Computed values

| Compound | Space group | Case | Method | Remark | Result |
|---|---|---|---|---|---|
| C | Fd-3m | Ag substitutional (Ag_C), net spin 3 μB at charge 0 and 2 μB at charge -1 | DFT-HSE06 | the spin is unsure; such values missed their lab check | free-to-bound emission linewidth at 0 K (hole capture in charge state -1) 0.18 eV |
| BN | F-43m | Ni at the B position (Ni_B), net spin 2 μB at charge -1 and 1 μB at charge -2 | DFT-r2SCAN | such values missed their lab check | free-to-bound emission linewidth at 0 K (hole capture in charge state -2) 0.50 eV |
| beta-Si3N4 | - | P–vacancy complex (P_Si–Vac_N), on the N site with 3 Si neighbours at a mean 1.74 Å, net spin 0 μB at charge 0 and 1 μB at charge -1 | DD-r²SCAN | one charge is never the lowest (negative U); such values missed their lab check | emission FWHM at 0 K for electron capture in charge state 0 0.59 eV; free-to-bound emission linewidth at 0 K (hole capture in charge state -1) 0.65 eV |
| ordered Hf0.5Zr0.5O2 | Pc | Al–H complex (Al_Zr–H_i), net spin 0 μB at charge 0 and 1 μB at charge -1 | DFT-HSE06 | one charge is never the lowest (negative U); the host also self-traps holes; such values missed their lab check | free-to-bound emission linewidth at 0 K (hole capture in charge state -1) 0.55 eV |